Si vacancy with added H near the interface of pseudomorphic Si0.75Ge0.25 on Si(001), 3.4 Å from interface 1 on the Si side by TASK (remark: one site in one model; shallow levels aren't counted) → stable charge state q at E_F = E_V (Si0.75Ge0.25) 0.00 e, stable charge state for the Fermi level at the Si0.75Ge0.25 conduction band minimum -1 e
vacant Si site near the interface between a SiO2 overlayer and Si0.75Ge0.25(001) constrained to the in-plane lattice of Si, in the Si0.75Ge0.25, 0.9 Å away from interface 1, site bonded to 2 oxygen and 2 silicon atoms by HISS (remark: one site in one model; shallow levels aren't counted; the defect moves or rebonds away from this site; includes a wider rearrangement of the stack) → stable charge state q at E_F = E_V (Si0.75Ge0.25) 0.00 e, stable charge state for the Fermi level at the Si0.75Ge0.25 conduction band minimum -1 e
substitutional B on the Si site near the interface in the HfO2/SiO2/Si0.75Ge0.25(001) stack, Si0.75Ge0.25 strained to Si, d = 0.0 Å into Si0.75Ge0.25, measured from interface 1 (SiO2 on the upper (001) face of Si0.75Ge0.25) by DFT-r2SCAN (remark: one site in one model; shallow levels aren't counted) → stable charge state q at E_F = E_V (Si0.75Ge0.25) 0.00 e, stable charge state for the Fermi level at the Si0.75Ge0.25 conduction band minimum -1 e